Computed values

vdW-DF-cx run on CdMg₂Ba₃O₆ (space group C2) (remark: doubtful: it includes the strain energy of another functional's geometry) finished: mixing enthalpy with respect to P3121 BaMgO₂ and P3121 BaCdO₂ = -0.481 meV per atom